r2SCAN+D4 run on BiOSbSr4 in Cmcm (remark: doubtful: it includes the strain energy of another functional's geometry) finished: mixing enthalpy with respect to I4/mmm Sr4Bi2O and I4/mmm Sr4Sb2O = 0.578 meV per atom
r2SCAN+D4 run on BiO2Sb3Sr8 in Amm2 (remark: doubtful: it includes the strain energy of another functional's geometry) finished: mixing enthalpy with respect to I4/mmm Sr4Bi2O and I4/mmm Sr4Sb2O = -0.482 meV per atom